Calculated properties

Crystal & System & Theory & Remark & E$_{TS}$ relative to the gas-phase reactant [eV] \\
\hline
reaction Rh(C2H4)2(Cp)* → Rh(cyclo[CCHCHCHCH])(C2H4)2* + H* on Rh(111) precovered with 5.1 H per nm² & 1.57 nm² cell & RPBE//rev-vdW-DF2 & any barrier to entering the layer is left out & 0.86 \\